amorphous InGaZnO₄ cooled from the melt at 270 K/ps, In atom (with a share of the trapped electrons; neighbours O at 2.06, 2.42 and 2.43 Å; nearest metal Zn at 3.14 Å; 2.84 Å from the defect) at interstitial H (charge -1; as a hydroxyl; nearest metals In at 2.6 Å, In at 2.7 Å, Ga at 2.8 Å, In at 2.8 Å and In at 3.0 Å) | r²SCAN ΔSCF (remark: not checked against measurements; a learned potential made the glass; metals trap two of the electrons, and in HSE06 such forms are almost never as stable as charge +1; includes a lasting rearrangement of the glass; without the cell's charged background, about 0.2 eV higher per unit of positive charge) | indium 3d core-level binding energy minus its mean value in the film without defects -0.47 eV
amorphous In-Ga mixed oxide with a molar In-to-Ga ratio of 3:1, In atom (with a share of the trapped electrons; neighbours O at 2.12, 2.14, 2.16 and 2.27 Å; nearest metal In at 2.86 Å; 4.28 Å from the defect) at interstitial H (charge -1; as a hydroxyl; nearest metals Ga at 2.4 Å, Ga at 2.5 Å, In at 2.7 Å, Ga at 2.8 Å and In at 3.0 Å) | HSE06 ΔSCF on r²SCAN geometries (remark: not checked against measurements; a learned potential made the glass; it may ionize in a larger cell; metals trap two of the electrons, and in HSE06 such forms are almost never as stable as charge +1; includes a lasting rearrangement of the glass; without the cell's charged background, about 0.2 eV higher per unit of positive charge) | indium 3d core-level binding energy minus its mean value in the film without defects -0.22 eV
amorphous In-Zn mixed oxide with a molar In-to-Zn ratio of 1:1, In atom (with a share of the trapped electrons; neighbours O at 2.09, 2.15, 2.38 and 2.54 Å; nearest metal Zn at 2.61 Å; 3.06 Å from the defect) at interstitial H (charge -1; as a hydroxyl; nearest metals In at 2.7 Å, In at 2.7 Å, In at 2.9 Å, In at 3.1 Å and Zn at 3.1 Å) | r²SCAN ΔSCF (remark: not checked against measurements; a learned potential made the glass; it may ionize in a larger cell; metals trap two of the electrons, and in HSE06 such forms are almost never as stable as charge +1; includes a lasting rearrangement of the glass; without the cell's charged background, about 0.2 eV higher per unit of positive charge) | indium 3d core-level binding energy minus its mean value in the film without defects -0.39 eV
zinc-blende InP (space group F-43m), vacancy of P, charge +3, atom: In with 3 P at 2.49 Å, 3.1 Å from the defect | r²SCAN ΔSCF (remark: such values missed their lab check, which had only other elements; one k-point can split like atoms by about 0.3 eV) | In 3d XPS chemical shift relative to the defect-free host 1.26 eV | initial-state contribution to the In 3d core-level shift relative to the perfect crystal 1.29 eV | screening contribution to the In 3d binding-energy shift with respect to the pristine crystal -0.03 eV
amorphous In-Ga-Zn-O (In:Ga:Zn = 10:1:1), In atom (neighbours O at 2.10, 2.11, 2.11 and 2.22 Å; H at 1.97 Å; nearest metal In at 3.24 Å; 1.97 Å from the defect) at an O vacancy holding one H (charge -1; as H on metal; the missing O was bonded to 3 In; nearest metals In at 2.1 Å, In at 2.2 Å, In at 2.4 Å, Ga at 2.9 Å and In at 3.5 Å) | HSE06 ΔSCF on r²SCAN geometries (remark: not checked against measurements; a learned potential made the glass; it may ionize in a larger cell; metals trap two of the electrons, and in HSE06 such forms are almost never as stable as charge +1; includes a lasting rearrangement of the glass; without the cell's charged background, about 0.2 eV higher per unit of positive charge) | indium 3d core-level binding energy minus its mean value in the film without defects 0.08 eV
In₂O₃ with an amorphous structure, In atom (with a share of the trapped electrons; neighbours O at 2.06, 2.07, 2.19 and 2.23 Å; nearest metal In at 2.99 Å; 3.21 Å from the defect) at interstitial H (charge -1; as a hydroxyl; nearest metals In at 2.6 Å, In at 2.7 Å, In at 2.7 Å, In at 3.2 Å and In at 3.2 Å) | LAK ΔSCF on r²SCAN geometries (remark: not checked against measurements; a learned potential made the glass; it may ionize in a larger cell; metals trap two of the electrons, and in HSE06 such forms are almost never as stable as charge +1; includes a lasting rearrangement of the glass; without the cell's charged background, about 0.2 eV higher per unit of positive charge) | indium 3d core-level binding energy minus its mean value in the film without defects -0.64 eV
amorphous In-Ga-Zn-O (In:Ga:Zn = 2:1:1), In atom (neighbours O at 2.10, 2.11, 2.20 and 2.22 Å; H at 1.80 Å; nearest metal In at 3.28 Å; 1.8 Å from the defect) at an O vacancy holding one H (charge +1; as H on metal; the missing O was bonded to 3 In and 1 Zn; nearest metals In at 1.9 Å, In at 2.5 Å, Zn at 2.6 Å, In at 2.7 Å and In at 3.3 Å) | LAK ΔSCF on r²SCAN geometries (remark: not checked against measurements; a learned potential made the glass; includes a lasting rearrangement of the glass; without the cell's charged background, about 0.2 eV higher per unit of positive charge) | indium 3d core-level binding energy minus its mean value in the film without defects -0.12 eV
amorphous In-Ga-Zn-O (In:Ga:Zn = 4:2:3), In atom (neighbours O at 2.06, 2.09, 2.25 and 2.49 Å; H at 1.82 Å; nearest metal Zn at 3.28 Å; 1.82 Å from the defect) at interstitial H (charge -1; as H on metal; nearest metals In at 1.8 Å, In at 2.0 Å, Ga at 2.8 Å, Zn at 3.3 Å and Zn at 3.4 Å) | HSE06 ΔSCF on r²SCAN geometries (remark: not checked against measurements; a learned potential made the glass; usually not the lowest form at this charge; includes a lasting rearrangement of the glass; without the cell's charged background, about 0.2 eV higher per unit of positive charge) | indium 3d core-level binding energy minus its mean value in the film without defects 0.23 eV
amorphous In-Ga-Zn-O (In:Ga:Zn = 3:1:2), In atom (neighbours O at 2.06, 2.10, 2.11, 2.12 and 2.29 Å; nearest metal Ga at 3.06 Å; 2.41 Å from the defect) at an O vacancy (charge +2; the missing O was bonded to 3 In and 1 Zn; nearest metals In at 2.4 Å, In at 2.5 Å, In at 2.6 Å, Zn at 2.8 Å and In at 3.5 Å) | r²SCAN ΔSCF (remark: not checked against measurements; a learned potential made the glass; without the cell's charged background, about 0.2 eV higher per unit of positive charge) | indium 3d core-level binding energy minus its mean value in the film without defects -0.03 eV
amorphous In-Ga-Zn-O (In:Ga:Zn = 4:1:1), In atom (neighbours O at 2.10, 2.12, 2.13, 2.15, 2.33 and 2.51 Å; nearest metal Ga at 3.09 Å; 3.2 Å from the defect) at interstitial H (charge +1; as a hydroxyl; nearest metals Ga at 2.4 Å, In at 2.6 Å, In at 2.6 Å, In at 2.9 Å and Ga at 3.2 Å) | LAK ΔSCF on r²SCAN geometries (remark: not checked against measurements; a learned potential made the glass; without the cell's charged background, about 0.2 eV higher per unit of positive charge) | indium 3d core-level binding energy minus its mean value in the film without defects 0.22 eV
amorphous In-Ga-Zn-O (In:Ga:Zn = 5:1:6), In atom (with a share of the trapped electrons; neighbours O at 2.15, 2.18 and 2.18 Å; nearest metal In at 3.07 Å; 2.86 Å from the defect) at interstitial H (charge -1; as a hydroxyl; nearest metals Zn at 2.4 Å, Zn at 2.5 Å, In at 2.5 Å, Zn at 2.5 Å and In at 2.9 Å) | HSE06 ΔSCF on r²SCAN geometries (remark: not checked against measurements; a learned potential made the glass; metals trap two of the electrons, and in HSE06 such forms are almost never as stable as charge +1; includes a lasting rearrangement of the glass; without the cell's charged background, about 0.2 eV higher per unit of positive charge) | indium 3d core-level binding energy minus its mean value in the film without defects -0.47 eV
amorphous In-Zn mixed oxide with a molar In-to-Zn ratio of 1:3, In atom (with a share of the trapped electrons; neighbours O at 2.09, 2.22, 2.28 and 2.34 Å; nearest metal In at 2.88 Å; 2.95 Å from the defect) at interstitial H (charge -1; as a hydroxyl; nearest metals Zn at 2.3 Å, Zn at 2.3 Å, Zn at 2.4 Å, Zn at 2.5 Å and Zn at 2.7 Å) | r²SCAN ΔSCF (remark: not checked against measurements; a learned potential made the glass; it may ionize in a larger cell; metals trap two of the electrons, and in HSE06 such forms are almost never as stable as charge +1; includes a lasting rearrangement of the glass; without the cell's charged background, about 0.2 eV higher per unit of positive charge) | indium 3d core-level binding energy minus its mean value in the film without defects -0.23 eV